Computed values

HISS run on AsTe2 (space group P-3m1), (10-11) surface, 15.0 Å film (remark: doubtful) finished: average DOS within approximately ±0.2 eV of the Fermi level = 0.352 states/eV per atom
HSE06 run on Nb2AuC(11-20) slab (space group #160), 7.8 Å film finished: average DOS within approximately ±0.2 eV of the Fermi level = 0.510 states/eV per atom
LDA run on TaCoCuAl(110) slab (space group #99), 9.9 Å film finished: average DOS within approximately ±0.2 eV of the Fermi level = 0.678 states/eV per atom
LDA run on NiAu2(110) slab (space group #139), 6.0 Å film (remark: doubtful) finished: average DOS within approximately ±0.2 eV of the Fermi level = 1.519 states/eV per atom
r2SCAN run on Pt3Pd7 (space group #12) finished: average DOS within approximately ±0.2 eV of the Fermi level = 1.804 states/eV per atom
PBEsol run on MgY2Sc(110) slab (space group #123), 7.4 Å film finished: average DOS within approximately ±0.2 eV of the Fermi level = 1.960 states/eV per atom
HSE06 run on NbRhAl2(110) slab (space group #123), 8.3 Å film finished: average DOS within approximately ±0.2 eV of the Fermi level = 0.462 states/eV per atom
r²SCAN+SOC run on Zr2GaC (space group #160) finished: average DOS within approximately ±0.2 eV of the Fermi level = 0.317 states/eV per atom, average vF = 4.987 10⁵ m/s
r²SCAN+D3(BJ) run on SrMg5In2 (space group #71) finished: average DOS within approximately ±0.2 eV of the Fermi level = 0.361 states/eV per atom
LDA run on La2Ni2In(100) slab (space group #127), 11.3 Å film finished: average DOS within approximately ±0.2 eV of the Fermi level = 0.792 states/eV per atom
PBEsol run on Zn2InAl2 (space group #139) finished: average DOS within approximately ±0.2 eV of the Fermi level = 0.264 states/eV per atom
r²SCAN+SOC run on PdCu2Sn2(11-20) slab (space group #187), 8.8 Å film (remark: doubtful) finished: average DOS within approximately ±0.2 eV of the Fermi level = 0.466 states/eV per atom
r²SCAN+D3(BJ)-ATM run on ZrCuAl (space group P-62m) finished: average DOS within approximately ±0.2 eV of the Fermi level = 0.368 states/eV per atom
N12 run on CaRhN (space group P4/mmm), (110) surface, 12.6 Å film finished: average DOS within approximately ±0.2 eV of the Fermi level = 0.429 states/eV per atom
HLE17 run on Hf5Fe4Pd(101) slab (space group #123), 12.1 Å film finished: average DOS within approximately ±0.2 eV of the Fermi level = 0.733 states/eV per atom
WC run on VCr3 (space group #63) finished: average DOS within approximately ±0.2 eV of the Fermi level = 0.558 states/eV per atom
HISS run on Sc2N(11-20) slab (space group #186), 4.8 Å film finished: average DOS within approximately ±0.2 eV of the Fermi level = 0.568 states/eV per atom
BLYP run on V5Ge (space group #65) finished: average DOS within approximately ±0.2 eV of the Fermi level = 0.953 states/eV per atom
HSEsol run on Cr3Mn4 (space group I4/mmm), (001) surface, 9.7 Å film finished: average DOS within approximately ±0.2 eV of the Fermi level = 0.575 states/eV per atom
r²SCAN+SOC run on ScHfSn(100) slab (space group #129), 10.5 Å film finished: average DOS within approximately ±0.2 eV of the Fermi level = 1.009 states/eV per atom
r²SCAN+rVV10 run on La2RhSn4 (space group Amm2) finished: average DOS within approximately ±0.2 eV of the Fermi level = 0.497 states/eV per atom
HSE06 run on Sr4Sb2N, (100) surface slab, about 10 Å thick (on the ordered crystal's own axes), with P for the outermost Sb finished: average DOS within approximately ±0.2 eV of the Fermi level = 0.826 states/eV per atom
HSE06 run on Nb2MoGa2(101) slab (space group #127), 10.9 Å film finished: average DOS within approximately ±0.2 eV of the Fermi level = 0.418 states/eV per atom
HISS+SOC run on Y2Sb (space group I4/mmm), (100) surface, 4.4 Å film finished: average DOS within approximately ±0.2 eV of the Fermi level = 1.031 states/eV per atom